Simulation summary

[rev-vdW-DF2] reaction cyclo[CH2CH2CHCHCH]* → CpH* + H* on Si-terminated IrSi(011) (axes b < a < c) (remark: this method missed its lab check): energy barrier for the surface reaction from the adsorbed initial state = 1.11 eV
[optB88-vdW//rev-vdW-DF2] dissociation step *RhH(PF3)2 → *RhH(PF3) + *PF3 on the (111) facet of Rh (remark: the same calculation in rev-vdW-DF2 missed its lab check; a bond is so stretched that an adsorbate may be little more than its pieces; a ligand is bound by another atom than usual): energy barrier for the surface reaction from the adsorbed initial state = 0.10 eV
[r2SCAN+rVV10//rev-vdW-DF2] the reaction SiF3I* → SiF2I* + F* on Ni-terminated δ-Ni2Si(100) (axes b < a < c) (remark: the same calculation in rev-vdW-DF2 missed its lab check; DFT didn't follow the whole path): energy barrier for the surface reaction from the adsorbed initial state = 0.81 eV, apparent activation barrier, referenced to the gas-phase reactant = -0.16 eV
[r2SCAN+rVV10//rev-vdW-DF2] the reaction SiClI* → SiCl* + I* on Si-terminated tetragonal MoSi2(112) (remark: the same calculation in rev-vdW-DF2 missed its lab check): energy barrier for the surface reaction from the adsorbed initial state = 0.11 eV
[RPBE//rev-vdW-DF2] the reaction CH2C(CH)N* → CHC(CH)N* + H* on Si-terminated CoSi2(111): energy barrier for the surface reaction from the adsorbed initial state = 1.15 eV
[r2SCAN+rVV10//rev-vdW-DF2] the reaction Mo((CH3)3CN)(N(CH3)2)2* → Mo((CH3)3CN)(N(CH3)2)* + N(CH3)2* on Mo(111) (remark: the same calculation in rev-vdW-DF2 missed its lab check): energy barrier for the surface reaction from the adsorbed initial state = 0.08 eV
[optB88-vdW//rev-vdW-DF2] CoAl(110), Al/Co-terminated: cyclo[CCHCHCHCH]* → cyclo[CCCHCHCH]* + H* (remark: the same calculation in rev-vdW-DF2 missed its lab check): energy barrier for the surface reaction from the adsorbed initial state = 0.46 eV
[r2SCAN+rVV10//rev-vdW-DF2] dissociation of adsorbed cyclo[C(C(CH3)2)CHCHC(CH3)CHCH] into cyclo[C(C(CH2)(CH3))CHCHC(CH3)CHCH]* and H* on Ru(0001) (remark: the same calculation in rev-vdW-DF2 missed its lab check): energy barrier for the surface reaction from the adsorbed initial state = 0.68 eV
[r2SCAN+rVV10//rev-vdW-DF2] the reaction CH2NH* → CH2* + NH* on Ni(111) (remark: the same calculation in rev-vdW-DF2 missed its lab check): energy barrier for the surface reaction from the adsorbed initial state = 0.83 eV, apparent activation barrier, referenced to the gas-phase reactant = -0.79 eV
[optB88-vdW//rev-vdW-DF2] cleavage of silicon from surface-bound SiCHCH2, with CH2CH and Si both staying adsorbed, on θ-CuAl2(001) terminated by aluminum (remark: the same calculation in rev-vdW-DF2 missed its lab check; the surface itself rearranges): energy barrier for the surface reaction from the adsorbed initial state = 0.60 eV
[r2SCAN+rVV10//rev-vdW-DF2] CHCHCHCCH* → CHCCHCHC* + H* on Cu(111) (remark: the same calculation in rev-vdW-DF2 missed its lab check): energy barrier for the surface reaction from the adsorbed initial state = 1.09 eV
[RPBE//rev-vdW-DF2] splitting of surface-bound MoOCl4 into surface-bound MoCl4 and one oxygen adatom on the (001) face of beta-Mo2N terminated by molybdenum and nitrogen (remark: it probably has a faster way to split): energy barrier for the surface reaction from the adsorbed initial state = 1.56 eV, apparent activation barrier, referenced to the gas-phase reactant = -2.78 eV
[RPBE//rev-vdW-DF2] reaction HCl* → Cl* + H* on Si-terminated C54-TiSi2(111) precovered with 7.3 Cl per nm², simulation cell of 1.36 nm² in the surface plane (remark: the surface itself rearranges; the layer rearranges into a lower form than its reference; the layer has a lower arrangement that the search missed; counts from the reactant's rearranged layer; the top may be too high, as its layer is in a higher form than the reactant's; may include a further rebuilding of the surface; the reactant is unbound in this method, so this means little): energy barrier for the surface reaction from the adsorbed initial state = 0.26 eV
[RPBE//rev-vdW-DF2] CH2CH* → CH2C* + H* on Pt(111): energy barrier for the surface reaction from the adsorbed initial state = 0.59 eV
[r2SCAN+rVV10//rev-vdW-DF2] the reaction CH3NCH2* → CH3NCH* + H* on Si-terminated MnP-type RhSi(011) (axes b < a < c) (remark: the same calculation in rev-vdW-DF2 missed its lab check): energy barrier for the surface reaction from the adsorbed initial state = 0.60 eV, apparent activation barrier, referenced to the gas-phase reactant = -1.05 eV
[RPBE//rev-vdW-DF2] the reaction Ir(C2H4)2(acac)* → Ir(CH3C(O)CC(CH3)O)(C2H4)2* + H* on Ir(211), acac: acetylacetonate (remark: it probably has a faster way to split): energy barrier for the surface reaction from the adsorbed initial state = 0.57 eV, apparent activation barrier, referenced to the gas-phase reactant = 0.11 eV